DFT results

monoclinic YTiO3Br (C2/m) / r²SCAN / V_zz at the Br nucleus: -3.44 ×10²¹ V/m² / EFG asymmetry parameter η at the Br site: 0.88 / magnitude of e²qQ/h at the Br site: 25.7 MHz / highest Br NQR frequency: 14.4 MHz
Sc2Mn4Ga3C3 (C2/c) / r²SCAN / magnetization M: 0.13 Bohr magnetons per atom
triclinic KSb2(PO4)(SO4)2 (P-1) / r2SCAN + SOC / spin splitting of the valence band: 0.00 meV / valence-band spin-splitting constant: 0.00 eV Å / CB spin splitting: 0.00 meV / linear spin-splitting coefficient of the conduction band: 0.00 eV Å
C12H22F3OP (Cc) / r2SCAN+rVV10 shifted to the HSE06 gap / absorption threshold for vertical transitions at α = 1 μm⁻¹: 5.12 eV / calculated absorption onset relative to the band gap: 0.01 eV / absorption threshold for vertical transitions at α = 10 μm⁻¹: 5.12 eV / direct optical absorption coefficient α at λ = 589 nm: 0.00 per μm / ideal PCE at 0.5 μm absorber thickness (direct transitions only): 0.0 %
cubic Ba2CaAuO6 (Fm-3m) / r²SCAN / unscreened Drude ħω_p: 1.29 eV / energy of the lowest-lying plasmon: 6.17 eV / total solar absorptance of an opaque surface: 84 % / daylight transmission at 10 nm thickness: 94 % / absorptive part ε_2 of the interband dielectric function averaged from 800 to 2500 nm: 2.0
KSrF3 (Pnma) / r2SCAN + SOC / SOC-corrected r2SCAN band gap: 7.12 eV
cubic PuSn3 (Pm-3m) / r²SCAN / density of states at the Fermi level: 0.93 per eV per atom
monoclinic Bi3SnS6 (P2_1/m) / r2SCAN+rVV10 (remark: elastically unstable) / elastic stiffness constant C11: 34.5 GPa / elastic stiffness constant C12: 24.1 GPa / elastic stiffness constant C13: 23.0 GPa / elastic stiffness constant C22: 80.3 GPa / elastic stiffness constant C23: 16.0 GPa / elastic stiffness constant C33: 36.7 GPa
orthorhombic BaAuSF (Cmme) / r2SCAN shifted to the HSE06 gap / long-wavelength refractive index: 2.32 / high-frequency dielectric constant: 5.40 / n(589 nm): 2.50 / double refraction at long wavelengths: 0.177 / Δn at 589 nm: 0.323 / absorption threshold for vertical transitions at α = 1 μm⁻¹: 2.39 eV
monoclinic SnSbTe3 (P2_1/m), tin-119 Mössbauer spectra / r2SCAN+rVV10 / Sn IS vs. CaSnO3 or SnO2: 2.74 mm/s / tin quadrupole splitting Δ: 0.03 mm/s
monoclinic Na2CdPuSe4 (P2/m) / r2SCAN+rVV10 shifted to the HSE06 gap / calculated absorption onset relative to the band gap: 0.24 eV / absorption threshold for vertical transitions at α = 10 μm⁻¹: 1.51 eV / direct optical absorption coefficient α at λ = 589 nm: 8.9 per μm / ideal PCE at 0.5 μm absorber thickness (direct transitions only): 25.7 %
Ta2RuRh (I4/mmm) / r²SCAN / ε_1 at 633 nm: 12 / imaginary part of the relative permittivity at 633 nm: 25
olivine Fe2SiS4 / r²SCAN / n-type DOS effective mass: 2.2 m0 / conduction-band effective DOS at 300 K: 8.4e+19 cm⁻³ / energy separation to the next conduction band of the same spin: 0.22 eV / hole mass: 7.8 m0 / hole density-of-states effective mass: 7.8 m0 / 300 K effective density of valence-band states N_V: 5.4e+20 cm⁻³
orthorhombic GePTe (Pnna) / r2SCAN+rVV10 shifted to the HSE06 gap / calculated absorption onset relative to the band gap: 0.29 eV / absorption threshold for vertical transitions at α = 10 μm⁻¹: 2.34 eV / direct optical absorption coefficient α at λ = 589 nm: 3.3 per μm / ideal PCE at 0.5 μm absorber thickness (direct transitions only): 21.3 %
CsLuS2 (P63/mmc) / r2SCAN + SOC / spin splitting of the valence band: 0.00 meV / valence-band spin-splitting constant: 0.00 eV Å / CB spin splitting: 0.00 meV / linear spin-splitting coefficient of the conduction band: 0.00 eV Å
LaCe2O4Br (P2/m) / r2SCAN+U / n-type DOS effective mass: 0.40 m0 / conduction-band effective DOS at 300 K: 6.4e+18 cm⁻³ / energy separation to the next conduction band of the same spin: 0.65 eV / spin splitting between the conduction band edges: 0.19 eV / hole mass: 21 m0 / hole density-of-states effective mass: 11 m0
tetragonal PbHg4F10 (I4/m) / HSE / calculated electronic band gap: 2.91 eV
cubic PdPt6Cu (Fm-3m) / r²SCAN / average Bader volume of Pd: 13.2 Å3 / average Bader volume of Pt: 15.8 Å3 / average Bader volume of Cu: 10.1 Å3
triclinic ScCrV2O6 (P1) / r2SCAN+U / electron effective mass m*: 37.00 m0
Ca3Ag4Zn2 (C2/m) / r²SCAN / V_zz at the Zn nucleus: 3.52 ×10²¹ V/m² / EFG asymmetry parameter η at the Zn site: 0.10 / magnitude of e²qQ/h at the Zn site: 10.4 MHz / highest Zn NQR frequency: 3.11 MHz
orthorhombic SrCoHf2N4 (Cmcm) / r²SCAN / volume: 12.7 Å³/atom
cubic VRhSn (F-43m) / r²SCAN / elastic shear modulus: 51.0 GPa / Young's modulus of elasticity: 138 GPa / Poisson ratio (ν): 0.36 / mass density: 8.32 g/cm³ / bulk modulus B: 162 GPa / Ranganathan–Ostoja-Starzewski anisotropy index: 0.00
cubic PdBiSb (F-43m) / r2SCAN+rVV10 / lightness in the CIE L*a*b* color space: 84 / CIELAB a* (+ red, − green): -5 / b* (CIELAB color): -4 / C*_ab: 6
rhombohedral CsK(ClO4)2 (R-3m) / r2SCAN shifted to the HSE06 gap / long-wavelength refractive index: 1.55 / high-frequency dielectric constant: 2.39 / n(589 nm): 1.56 / double refraction at long wavelengths: 0.003 / Δn at 589 nm: 0.003 / Abbe no.: 78